Task: estimate the r2SCAN+SOC result for substitutional Zn on the In site in In3Rh2Hf3 [P31m] (site fraction 1/18).
Answer: N(E) within ~0.4 eV of EF 0.427 states/eV per atom

Task: estimate the HLE17 result for a neutral vacant Mo site (site 1 of 3) in Mo3NbS4Se4 [Pmm2] (24-site supercell).
Answer: N(E) within ~0.4 eV of EF 0.683 states/eV per atom

Task: estimate the DFT-PBEsol result for Li substituting for Si (next to 1 C) in Ge5Si2C9 [Pm] (12.5% Li).
Answer: N(E) within ~0.4 eV of EF 0.162 states/eV per atom

Task: estimate the hybrid DFT (HSE06) result for Ga substituting for Zn (site 1 of 2) in MgTiRh4Zn2 [P4/mmm] (1 in 8).
Answer: N(E) within ~0.4 eV of EF 0.273 states/eV per atom